First-principles data

r2SCAN meta-GGA gives the (21-30) face of YNiZn in P-62m (NM calculation) a surface energy σ of 1.39 J/m².

r2SCAN meta-GGA predicts that the (001) face of BaAlBO4 in Cm (remark: may be polar) has a surface energy σ of 1.12 J/m².

r2SCAN meta-GGA predicts that the (10-10) face of LiSr3TaO6 in R-3c has a surface energy σ of 1.23 J/m².

r2SCAN meta-GGA predicts that the (100) surface of Ag16Mg7CdGe8O32 in I-4 (remark: perhaps lowered by a distortion) has a surface energy σ of 1.08 J/m².

r2SCAN+rVV10 predicts that the (0001) face of Ca3Pt8Hg in R3m has a surface energy σ of 1.54 J/m².

r2SCAN meta-GGA predicts that the (001) face of TaPt2 in Cmcm has a surface energy σ of 1.96 J/m².

r2SCAN meta-GGA predicts that the (111) face of Zn16Be16OTe31 in Imm2 has a surface energy σ of 0.32 J/m².

r2SCAN meta-GGA predicts that the (001) surface of Zn7BeTe8O32 in C2 has a surface energy σ of 0.95 J/m².

r2SCAN+rVV10 predicts that the (11-1) face of AgCdInS3 in Cc has a surface energy σ of 0.60 J/m².

r2SCAN meta-GGA predicts that the (010) surface of CuPtAsSe2 in Cmc21 has a surface energy σ of 0.45 J/m².

r2SCAN meta-GGA predicts that the (001) face of Ag16Cu8RuP7Se32 in P1 has a surface energy σ of 0.25 J/m².

r2SCAN meta-GGA predicts that the (101) face of InGa15Te8Se32 in I-4 has a surface energy σ of 0.33 J/m².

r2SCAN meta-GGA predicts that the (10-10) face of C14 SrMg2 in P6_3/mmc has a surface energy σ of 0.59 J/m².

r2SCAN meta-GGA gives the (01-12) surface of V5Ga2C3 in R-3m a surface energy σ of 2.05 J/m².

r2SCAN meta-GGA predicts that the (011) face of orthorhombic Ba2SiO4 in Pnma has a surface energy σ of 0.84 J/m².

r2SCAN+rVV10 predicts that the (10-1) surface of Sr2Cu2HfSe5 in C2/m has a surface energy σ of 0.42 J/m².